[binary-encounter-Bethe (BEB) theory on G0W0 levels//ωB97X-D3(BJ)] gaseous ZnCl(O2CH), name: chloro(formato)zinc (remark: not checked against measurements): total electron-impact ionization cross section at 100 eV = 10.6 Å², total electron-impact ionization cross section at 200 eV = 9.27 Å², total electron-impact ionization cross section at 500 eV = 6.03 Å², total electron-impact ionization cross section at 1000 eV = 3.85 Å²
[r2SCAN meta-GGA] a perfect crystal of fcc Cu, pulled normal to (11-1) at 0 K with the lateral lattice held and no shear, in its smallest cell, which allows no slip (remark: not checked against measurements): theoretical tensile strength from the maximum of the normal stress–strain curve = 24.8 GPa
[LAK on r²SCAN geometries] cubic SiC (3C, F-43m) with 3.12% of the carbon atoms replaced by oxygen (1.5×10²¹ cm⁻³), periodic array of neutral dopants, at the undoped r2SCAN lattice, site symmetry 3m, no spin-orbit coupling (remark: not checked against measurements; another form is close in energy, and other methods may prefer it): Ω_cell × rms electron–dopant matrix element M_kk′ for k and k′ 1.44 Å⁻¹ apart at 0.00 eV from the band edge = 160 eV Å³
[RPBE on rescaled r²SCAN geometries] MoN [Pnma], interstitial S, another low site, S takes a site of N and pushes that atom out, S next to 6 Mo and 7 N, host N displaced off the lattice sites, 0.08 Å from the nearest ideal N site (remark: not checked against measurements; the small cell strains the interstitial, raising its energy): energy relative to the most stable r2SCAN site (S with 6 Mo and 7 N neighbors, host N displaced off the lattice sites) excluding zero-point energy = 0.26 eV
[DFT (PBEsol)] C diffusion along the Σ11 (113)[1-10] symmetric tilt grain boundary in fcc Ag (remark: the same calculation in r2SCAN missed its lab check): Q = E_f + E_m along [1-10] (E_f = 0 if no defect must form) = 0.87 eV, Q = E_f + E_m along [33-2] (E_f = 0 if no defect must form) = 1.07 eV, activation energy in the easiest direction minus the bulk value = -0.07 eV, segregation-corrected activation energy difference, Q_gb + E_seg − Q_bulk (easiest direction) = -0.48 eV
[harmonic transition-state theory on r²SCAN+rVV10//rev-vdW-DF2] Si3H8* splitting into SiH3SiH2* and SiH3* on the (112) facet of tetragonal MoSi2, Si-terminated, with 8.1 Cl per nm² preadsorbed, 1.24 nm² cell (remark: the same calculation in rev-vdW-DF2 missed its lab check on clean surfaces' barriers; the layer has a lower arrangement that the search missed; the surface itself rearranges; the layer rearranges into a higher form than its reference, and a lower one may exist; may include a further rebuilding of the surface; DFT didn't follow the whole path): log₁₀ of the reaction probability per gas-surface collision at 300 °C, without blocking by the layer = -27.0
[HSE06 hybrid DFT] ZnTe [F-43m], interstitial Mn (remark: a lower state may be missing; the guest may have taken a host atom's site; this method missed its lab check on levels): ZPL of the conduction-band-to-defect transition (initial charge state +2) = 1.22 eV, Franck-Condon shift d_FC for capture of an electron by a center of charge +2 = 0.44 eV, photoluminescence peak energy for radiative recombination of a conduction-band electron with the defect in charge state +2 = 0.78 eV, emission linewidth at 300 K for electron capture by the +2 charge state = 0.36 eV
[r²SCAN-D4/SMD//B3LYP-D4] aqueous oxidation of the Si-Si bond of SiH2-SiH2 in the ring SiH2(SiH2)4 (a cluster model of amorphous silicon) by H2O2, 3 further explicit waters, etchant at 1 mol/L, multistep oxidation (remark: this method missed its lab check): Gibbs energy of activation at 25 °C taken as the largest increase from the reactants or any preceding minimum = 84.8 kJ/mol, log10 k (Eyring, per bond, k in s⁻¹, 25 °C, 1 M etchant) = -2.1
[r²SCAN+rVV10] β-Si3N4(0001) with 6.0 OH and 6.0 NH per nm², etch step (*N)2(*NH)Si(OH) + HF(g) + H2O(g) → (*N)2(*NH)SiF + H2O(g) + H2O(g) (HF replacing OH, with H2O as the proton's relay), 1.50 nm² cell (remark: not checked against measurements; the surface is metastable, as it has a lower form): pre-reaction coadsorption energy of the two molecules (negative values indicate binding) = -1.31 eV, relative energy of the separated products (separated reactants = 0) = -0.32 eV
[r2SCAN meta-GGA] In-Ga-Zn oxide (amorphous, 2:1:3 metal atomic ratio), Zn atom (bonded to 4 O and 1 H; to 4 O without the defect; 1.75 Å from the defect) at interstitial H (charge -1; as H on metal; nearest metals Zn at 1.5 Å, Zn at 1.8 Å, Zn at 1.9 Å, Zn at 2.9 Å and Zn at 3.4 Å) (remark: such values missed their lab check; a learned potential made the glass; usually not the lowest form at this charge; includes a lasting rearrangement of the glass): ⁶⁷Zn quadrupolar coupling constant C_Q = 21.0 MHz, asymmetry parameter η of the electric field gradient tensor = 0.41
[ωB97X-D3(BJ)] transition state of the gas-phase reaction Ru(C2H5)Cp(CO)2 + C6H5OH → Ru(OC6H5)Cp(CO)2 + C2H6, singlet path, step 1 of 2; second reactant: a molecular model of a phenolic hydroxyl; surface modeled: an oxidised carbon mask, or a resist: H–C distance (bond formed in the reaction) = 1.28 Å, bond order (Mayer) of the H–C bond formed on going from reactants to products = 0.48
[RPBE] aluminum segregated at the Ir(111)∥TiN(001) coincidence interface, one solute atom per 1.02 nm², matched at 16:11 surface cells, rotated by 4.3°, TiN strained by 3.6% and 0.3% (remark: the same calculation in r2SCAN missed its lab check; an idealized interface, with no sites tried inside the TiN): effect of solute on work of separation, per solute atom, Rice-Wang (positive = cohesion-enhancing, negative = embrittling), TiN-side fracture surface carrying the solute = 2.65 eV
[HSE06 hybrid DFT] baddeleyite-type hafnium oxide, vacancy-Sc pair (v(O)–Sc(Hf)), charge 0, spin 1/2, on the O site with 3 Hf at a mean 2.08 Å, about C1 symmetry, nucleus: Sc with 6 O at 2.05 to 2.23 Å, part of the defect, 4.1 Å from the atom with the most spin: site spin magnetisation (Voronoi-cell integration) = 0.154 electrons, spin-up minus spin-down s occupation in the atom's PAW sphere = 0.006 electrons, PAW-sphere p spin population of the atom = 0.009 electrons, d-orbital spin population in the atom's PAW sphere = 0.054 electrons
[PBEsol on r²SCAN geometries] orthorhombic Hf0.5Zr0.5O2 between TiN(111) electrodes with 5.6 more O per nm², interstitial F (2.4 Å into the orthorhombic Hf0.5Zr0.5O2 from the electrode's outer plane that the polarization points towards; nearest its centre are F at 0.0 Å, Hf at 2.1 Å and Hf at 2.1 Å) in a stack (remark: atoms' shifts narrowly missed their lab check; one small model of the interface; the oxide has a head-to-head domain wall): defect-induced initial-state ΔE_B(Ti 2p) for one atom at a distance of 2.6 Å from the defect center = -0.08 eV, defect-induced initial-state ΔE_B(O 1s) for one atom at a distance of 2.6 Å from the defect center = -0.10 eV, defect-induced initial-state ΔE_B(Hf 4f) for one atom at a distance of 2.7 Å from the defect center = 0.09 eV, defect-induced initial-state ΔE_B(O 1s) for one atom at a distance of 2.7 Å from the defect center = 0.01 eV, defect-induced initial-state ΔE_B(Zr 3d) for one atom at a distance of 3.1 Å from the defect center = 0.09 eV, defect-induced initial-state ΔE_B(O 1s) for one atom at a distance of 3.1 Å from the defect center = 0.01 eV
[optB86b-vdW on r²SCAN geometries] IrSi [Pnma], Cu migration by the vacancy mechanism, on Si's site, paired with a vacancy of Si, axes b < a < c, rich limits set by the pure elements or spontaneous vacancies, ignoring other compounds (remark: the same calculation in r2SCAN missed its lab check; diffusion in real samples may be far faster): diffusion activation energy at the equilibrium vacancy concentration under Ir-rich conditions = 2.63 eV, diffusion activation energy at the equilibrium vacancy concentration under Si-rich conditions = 3.92 eV
[r²SCAN molecular dynamics] molybdenum disulfide (MoS2), S primary knock-on atom (PKA), 2H polytype, bonded to 3 Mo, 150-atom cell at 0 K, at r2SCAN+rVV10's lattice, kicked about 3° off [0001], 47° from pointing at a bonded neighbour, on a line that passes 0.2 Å from the S atom 3.1 Å ahead, one trajectory after a recoil of 32.6 eV: number of surviving Mo vacancies = 0.00, number of surviving S vacancies = 1, total number of atoms left in interstitial, off-lattice or antisite positions = 2, number of atoms relocated to another lattice site of their own species = 1, final PKA distance d_final from its starting site = 3.0 Å
[PBEsol on r²SCAN geometries] cubic cobalt disilicide (CoSi2) [Fm-3m], Rh diffusing by the vacancy mechanism, starting from Rh on Si's site and a vacancy of Si, whose lowest pair has Rh moved to Co's site (remark: not checked against measurements; the host rearranges differently round the pair and the lone vacancy): vacancy–solute binding energy, positive for attraction = 0.75 eV
[r²SCAN+rVV10//rev-vdW-DF2] RhF6 adsorbed on a MnP-type RhSi(011) slab (axes b < a < c), Si-terminated and precovered with 7.6 I per nm², 1.58 nm² cell (remark: the same calculation in rev-vdW-DF2 missed its lab check on clean surfaces; the layer rearranges into a higher form than its reference, and a lower one may exist): adsorption energy E_ads (negative = bound) = -4.74 eV
[r²SCAN+rVV10] amorphous La2Si2O7, reaction La-O + HCl → La-Cl + H-O of one molecule with one La-O bond, at one 2.46 Å bond picked as typical, with the attacked La bonded to 6 O, and the leaving O to 1 Si and 2 La at angles of 120° and 132° to the bond, before the molecule comes (remark: a learned potential made the glass): partial charge of the attacked lanthanum from Bader analysis = 2.26 e, Bader charge of the leaving oxygen = -1.54 e
[ωB97M-V/SMD//B3LYP-D4] second intermediate in the aqueous cleavage of the Si-O bond of Si(OH)2-O in the ring Si(OH)2O(SiH2O)3 (a cluster model of SiO2) by HF with HCl, 3 further explicit waters, etchant at 1 mol/L, its parts already together, associative path; at this point: adduct: Si-O Wiberg bond order (bond to the leaving group) = 0.41, IAO partial charge of the central Si = 1.94 e, IAO-derived partial atomic charge on the O being displaced = -0.87 e, Si-F Wiberg bond order (new bond) = 0.54
[r²SCAN with HSE06 band edges] cubic InAl3As4 [P-43m], Si replacing Al (Si(Al)), an ordered alloy (remark: such peaks were too low in GaN; this method missed its lab check on levels): E_em (radiative h⁺ capture, initial charge -1) = 0.81 eV
[LC-ωPBE-D3(BJ)/SMD//B3LYP-D4] wet-etch reaction in which aqueous F⁻ breaks the Si-Si bond of silicon modeled as a SiH(SiH3)2-SiH3 cluster, 4 further explicit waters, etchant at 1 mol/L, an alternative to the lowest path found, associative path (remark: this method missed its lab check): Gibbs energy of activation at 25 °C taken as the largest increase from the reactants or any preceding minimum = 134.8 kJ/mol
[PBEsol + Boltzmann transport] LiIr3 [Imm2] (remark: the same calculation in r2SCAN missed its lab check): phonon-limited electrical resistivity along a at 295 K = 9.49 μΩ·cm, phonon-limited electrical resistivity along b at 295 K = 23.9 μΩ·cm, phonon-limited electrical resistivity along c at 295 K = 17.2 μΩ·cm, orientationally averaged phonon-limited resistivity at 295 K = 14.6 μΩ·cm
[r²SCAN+rVV10] hexagonal wurtzite Zn0.67Mg0.33O(0001) slab between the Al-terminated (001) surfaces of two RhAl electrodes shorted together, 8 cation planes thick, ordered alloy with zigzag chains of the rarer cation, CsCl-type RhAl strained to fit the film, single domain, at the interface that the polarization points toward (remark: not checked against measurements; the electrode is strained by up to 5.8%; an interface reacted; the film reconstructed here): interlayer spacing between the last cation layer of the film and the first electrode layer = 2.63 Å, buckling of the interfacial electrode plane = 0.30 Å, electrode Bader charge (half nearest the interface) = 4.19 e/nm², mean O Bader charge (outermost O sites of the film) = -1.51 e, maximum protrusion of film oxygen beyond the film's outermost cations = 1.43 Å
[r2SCAN meta-GGA] alpha-beryllium oxide, B-B pair (B(Be)–B(Be)), charge -2, C1 symmetry, atom: the defect's B with the longer distance to its nearest O, with 2 O, 1 B and 1 Be as neighbours: highest local vibrational mode (LVM) frequency with only this atom allowed to move = 1111 cm⁻¹, ν̃_E (intermediate-stiffness axis, all other atoms fixed) = 802 cm⁻¹, single-atom vibrational frequency in the softest direction with all other atoms frozen = 560 cm⁻¹
[RPBE] cubic zirconium nitride (ZrN) [Fm-3m], in uniaxial strain normal to (110), lateral lattice held (remark: past the first instability in r2SCAN): true stress at 36% tensile strain = 41.9 GPa
[TASK] Si vacancy near the SiO2 interface with fully relaxed (001)-oriented Si0.5Ge0.5, 8.9 Å into the Si0.5Ge0.5 from interface 2, at a site bonded to 2 Ge + 2 Si (remark: one site in one model; shallow levels aren't counted): lowest-energy charge state with the Fermi level at the Si0.5Ge0.5 valence band edge = 0.00 e, thermodynamically stable charge state at E_F = E_CBM in Si0.5Ge0.5 = -2 e
[r²SCAN ΔSCF] a-In-Ga-O (cation ratio In:Ga = 2:1), In atom (with a share of the trapped electrons; neighbours O at 2.11, 2.12, 2.24 and 2.39 Å; nearest metal Ga at 2.65 Å; 3.33 Å from the defect) at interstitial H (charge -1; as a hydroxyl; nearest metals In at 2.4 Å, Ga at 2.4 Å, In at 2.6 Å, In at 2.6 Å and In at 3.1 Å) (remark: not checked against measurements; a learned potential made the glass; metals trap two of the electrons, and in HSE06 such forms are almost never as stable as charge +1; includes a lasting rearrangement of the glass; without the cell's charged background, about 0.2 eV higher per unit of positive charge): In 3d core-level binding energy shift relative to the In average in the defect-free film = -0.44 eV
[harmonic transition-state theory on optB88-vdW//rev-vdW-DF2] conversion of adsorbed Ru(acac)3 into adsorbed Ru(CH3C(O)CHC(CH2)O)(acac)2 plus adsorbed H on Ru(0001) covered beforehand with 15.7 Si per nm², 1.59 nm² cell, acac: acetylacetonate (remark: the same calculation in rev-vdW-DF2 missed its lab check on clean surfaces' barriers; the search may have missed a lower arrangement of the layer): log10 k_f(200 °C) in s⁻¹ = 5.8, log10 k_f(300 °C) in s⁻¹ = 6.9, log10 k_f(400 °C) in s⁻¹ = 7.8, log₁₀(k_−1/s⁻¹), reverse step, per site with θ = 1 for each reacting adsorbate, T = 300 °C = -9.7, log10 of the probability of reaction per surface impingement from the gas at 300 °C = -1.7
[rev-vdW-DF2] bare Ir(111), ordered monolayer of the phosphonic acid C6H6F9O3P (R-PO(OH)2 → RPO3H* + ½ H2, R = 1H,1H,2H,2H-perfluorohexyl), 2.24 molecules per nm², 1 per cell (remark: this kind of calculation missed its lab check; such tilts were far too large): tilt angle of the tails relative to the surface normal = 55 deg
[PBE0-D3(BJ)//ωB97X-D3(BJ)] gas-phase reaction NiCl2 + CH3C(O)OH → Ni(CH3C(O)O)Cl + HCl (remark: the same calculation in ωB97M-V missed its lab check on activation energies; the saddle lies below the separated products): enthalpy barrier at 298 K with respect to the free reactants on the triplet potential energy surface = -38.7 kJ/mol
[r²SCAN+rVV10] adsorbed MoO2Cl2 on clean InAs(110), coverage 0.64 per nm², intact (remark: this method missed its lab check): adsorption energy (negative if bound) = -1.40 eV